formula & space group & case & method & remark & result \\
\hline
cubic SiC & F-43m & Sb substituting for Si at an extrinsic stacking fault (ESF) on (111), q = +1 & DFT-r2SCAN & not checked against measurements & segregation energy (on the site nearest the fault plane, negative if bound, from the side of the polar fault on which the guest's energy is lower) 0.163 eV; segregation energy (on the lowest site near the fault, negative if bound, from the side of the polar fault on which the guest's energy is lower) 0.030 eV \\
GaP & F-43m & interstitial H at the coherent twin boundary on (111), a rotation twin, charge +1 & PBEsol on rescaled r²SCAN geometries (VASP) & not checked against measurements; uncertain by about 0.005 eV from the potential step across the fault & segregation energy (on the lowest site in the fault, negative if bound, from the side of the polar fault on which the guest's energy is lower) -0.044 eV \\
cubic Si & Fd-3m & Ga_Si at the (111) CTB, q = -1 & r²SCAN (VASP) & not checked against measurements & segregation energy (on the site nearest the fault plane, negative if bound) -0.024 eV \\
W occupying a single Si vacancy 1.4 Å below the MnP-type RhSi(011) surface with Si termination & - & unit cell with b < a < c & r²SCAN+rVV10 on rescaled rev-vdW-DF2 geometries & the same calculation in rev-vdW-DF2 missed its lab check on pure metals; a whole plane shifted sideways, so it may depend on the slab's size; reference state: a whole plane shifted sideways, so it may depend on the slab's size & segregation energy (from the like site 4.2 Å deep, negative if this site is favored) -0.18 eV \\
one tungsten atom incorporated on the cobalt sublattice of CoSi2 at 1.9 Å below the Co/Si-terminated (110) face & - & - & BEEF-vdW on rescaled rev-vdW-DF2 geometries & the same calculation in rev-vdW-DF2 missed its lab check on pure metals; reference state: metastable, as the impurity lies lower away from the site & segregation energy (from the like site 3.8 Å deep, negative if this site is favored) 0.03 eV \\
Ru & Fm-3m & Be on Ru's site at the intrinsic stacking fault on (111) & RPBE on rescaled r²SCAN geometries (VASP) & not checked against measurements & segregation energy (on the site nearest the fault plane, negative if bound) 0.106 eV; segregation energy (on the lowest site near the fault, negative if bound) -0.061 eV \\
cubic Mo & Im-3m & substitutional Rh on the Mo site at the maximum of the generalized stacking fault energy (GSFE) curve for 1/2[1-11] slip on the (110) plane & DFT-r2SCAN & not checked against measurements & segregation energy (on the site nearest the fault plane, negative if bound) -0.814 eV; change in the fault energy per 1% of sites (estimated for a dilute random solution) -48.1 mJ/m² \\
cubic Ge & Fd-3m & Te substituting for Ge at an extrinsic stacking fault (ESF) on (111), q = 0 & PBEsol on r²SCAN geometries & not checked against measurements; the reference site may not be converged; a lower structure may be missing & segregation energy (on the site nearest the fault plane, negative if bound) -0.172 eV; segregation energy (on the lowest site near the fault, negative if bound) -0.170 eV \\
InAs & F-43m & Sb on In's site at the coherent twin boundary on (111), a rotation twin, charge 0 & PBEsol on r²SCAN geometries & not checked against measurements & segregation energy (on the site nearest the fault plane, negative if bound) -0.030 eV; segregation energy (on the lowest site near the fault, negative if bound) -0.064 eV \\
single I-for-Si substitution 0.6 Å beneath the terminating Ni layer of δ-Ni2Si(100) & - & shortest axis b, longest axis c, iodine relaxes out of the lattice site & r²SCAN+rVV10 on rescaled rev-vdW-DF2 geometries & the same calculation in rev-vdW-DF2 missed its lab check on pure metals; reference state: a host atom moved far off its site & segregation energy (from the like site 3.5 Å deep, negative if this site is favored) -4.32 eV \\
Ga_Ir in IrSi(011) (Si-terminated, site depth 0.8 Å) & - & shortest axis b, longest axis c, gallium relaxes out of the lattice site & rev-vdW-DF2 & this method missed its lab check on pure metals; reference state: a whole plane shifted sideways, so it may depend on the slab's size & segregation energy (from the like site 3.5 Å deep, negative if this site is favored) -0.62 eV \\
cubic Ir & Fm-3m & Os_Ir at the (111) intrinsic stacking fault & PBEsol on r²SCAN geometries & not checked against measurements & segregation energy (on the site nearest the fault plane, negative if bound) -0.076 eV \\
Zn substituting for one Si atom in the top layer of the Co/Si-terminated CoSi(100) surface & - & - & BEEF-vdW on rescaled rev-vdW-DF2 geometries & the same calculation in rev-vdW-DF2 missed its lab check on pure metals & segregation energy (from the like site 4.4 Å deep, negative if this site is favored) -0.39 eV \\
ZnO & P63mc & interstitial Cu at the inversion domain boundary of the type IDB* on (10-10), charge +1 & HSE06 on r²SCAN geometries & not checked against measurements & segregation energy (on the lowest site in the fault, negative if bound) -0.906 eV \\
cubic InP & F-43m & Cu interstitial at the (111) intrinsic stacking fault, q = +1 & r²SCAN (VASP) & not checked against measurements; uncertain by about 0.005 eV from the potential step across the fault & segregation energy (on the lowest site in the fault, negative if bound, from the side of the polar fault on which the guest's energy is lower) -0.008 eV \\
cubic Pt & Fm-3m & Al_Pt at the (111) CTB & PBEsol on r²SCAN geometries & not checked against measurements & segregation energy (on the site nearest the fault plane, negative if bound) 0.012 eV; segregation energy (on the lowest site near the fault, negative if bound) -0.016 eV \\
cubic GaAs & F-43m & Sb_Ga at the (111) CTB, rotational twin, charge state 0 & HSE06 on r²SCAN geometries (VASP) & not checked against measurements & segregation energy (on the site nearest the fault plane, negative if bound) -0.074 eV; segregation energy (on the lowest site near the fault, negative if bound) -0.180 eV \\
Al3Sc & Pm-3m & Fe on Sc's site at the antiphase boundary on (111), with a shift of 1/2[1-10] & DFT-r2SCAN & not checked against measurements; the reference site may not be converged & segregation energy (on the site nearest the fault plane, negative if bound) -0.629 eV; change in the fault energy per 1% of sites (estimated for a dilute random solution) -7.3 mJ/m² \\
cubic W & Im-3m & La_W at the (112) CTB & PBEsol on r²SCAN geometries & not checked against measurements & segregation energy (on the site nearest the fault plane, negative if bound) -0.176 eV; segregation energy (on the lowest site near the fault, negative if bound) -0.671 eV \\
cubic AlRu & Pm-3m & W substituting for Al at the (112) antiphase boundary, 1/2[11-1] translation, with the structure then moved off ideal parallel to the fault plane & PBEsol on r²SCAN geometries & not checked against measurements; may be too low, as whole planes slid & segregation energy (on the site nearest the fault plane, negative if bound) 0.397 eV; segregation energy (on the lowest site near the fault, negative if bound) 0.349 eV \\
hexagonal GaN & P6_3mc & Bi solute atom at an N lattice site near the I2 SF on (0001), q = 0 & HSE06 on r²SCAN geometries & not checked against measurements & segregation energy (on the site nearest the fault plane, negative if bound) -0.158 eV \\
As_Nb in NbSi2(10-12) (Si-terminated, site depth 1.2 Å) & - & structural relaxation displaces arsenic from the site & RPBE on rescaled rev-vdW-DF2 geometries & the same calculation in rev-vdW-DF2 missed its lab check on pure metals; metastable, as a structure with a displaced host atom lies lower; reference state: metastable, as a structure with a displaced host atom lies lower & segregation energy (from the like site 4.1 Å deep, negative if this site is favored) -1.83 eV \\
cubic Rh & Fm-3m & F interstitial at the (111) intrinsic stacking fault & PBEsol on r²SCAN geometries & not checked against measurements & segregation energy (on the lowest site in the fault, negative if bound) -0.033 eV \\
hexagonal AlN & P6_3mc & B solute atom at an Al lattice site near the I2 SF on (0001), q = 0 & PBEsol on r²SCAN geometries & not checked against measurements & segregation energy (on the site nearest the fault plane, negative if bound) 0.089 eV; segregation energy (on the lowest site near the fault, negative if bound) -0.004 eV \\
hexagonal Zr & P6_3/mmc & Ir solute atom at an Zr lattice site near the I2 SF on (0001) & RPBE on r²SCAN geometries & not checked against measurements; the reference site may not be converged; a lower structure may be missing & segregation energy (on the site nearest the fault plane, negative if bound) -0.247 eV; segregation energy (on the lowest site near the fault, negative if bound) -0.309 eV \\
cubic ZnSe & F-43m & Na_Zn at the (111) intrinsic stacking fault, q = -1 & PBEsol on r²SCAN geometries & not checked against measurements & segregation energy (on the site nearest the fault plane, negative if bound, from the side of the polar fault on which the guest's energy is lower) -0.043 eV \\
cubic GaSb & F-43m & Ge_Sb at the (111) intrinsic stacking fault, q = -1 & DFT-r2SCAN & not checked against measurements & segregation energy (on the site nearest the fault plane, negative if bound, from the side of the polar fault on which the guest's energy is lower) 0.063 eV; segregation energy (on the lowest site near the fault, negative if bound, from the side of the polar fault on which the guest's energy is lower) 0.036 eV \\
CdTe & F-43m & Sc on Cd's site at the coherent twin boundary on (111), a rotation twin, charge +1 & HSE06 on r²SCAN geometries & not checked against measurements & segregation energy (on the site nearest the fault plane, negative if bound, from the side of the polar fault on which the guest's energy is lower) -0.010 eV \\
hexagonal Ti & P6_3/mmc & Nb solute atom at an Ti lattice site near the I2 SF on (0001) & PBEsol on r²SCAN geometries & not checked against measurements & segregation energy (on the site nearest the fault plane, negative if bound) -0.191 eV \\
AlAs & F-43m & Sb on Al's site at the intrinsic stacking fault on (111), charge 0 & HSE06 on r²SCAN geometries & not checked against measurements & segregation energy (on the site nearest the fault plane, negative if bound) -0.216 eV \\
BN & F-43m & C on B's site at the coherent twin boundary on (111), a rotation twin, charge +1 & PBEsol on r²SCAN geometries & not checked against measurements & segregation energy (on the site nearest the fault plane, negative if bound, from the side of the polar fault on which the guest's energy is lower) 0.074 eV; segregation energy (on the lowest site near the fault, negative if bound, from the side of the polar fault on which the guest's energy is lower) -0.021 eV \\
cubic ZnTe & F-43m & In_Zn at the (111) intrinsic stacking fault, q = +1 & DFT-r2SCAN & not checked against measurements & segregation energy (on the site nearest the fault plane, negative if bound, from the side of the polar fault on which the guest's energy is lower) -0.012 eV \\